4H-silicon carbide, Cl incorporated on the C sublattice (Cl_C), polytype 4H, site C_h, q = +3, carrier scattering excluded, direction-averaged by r2SCAN + T-matrix and Boltzmann transport (remark: this method missed its lab check on dopants that give free carriers; the defect's scattering is probably a little low) → lattice thermal conductivity (LTC) with 1 × 10^17 defects/cm^3 at T = 300 K 428 W m-1 K-1, kL (300 K, defect conc. 1e18 cm⁻³) 420 W m-1 K-1, lattice heat conductivity for 1 × 10¹⁹ defects per cubic centimeter at 300 K 366 W m-1 K-1, lattice contribution to the thermal conductivity at 300 K with 1 × 10²⁰ defects per cm³ 228 W m-1 K-1, κL at 300 K with 1 × 10²¹ defects/cm³ 105 W m-1 K-1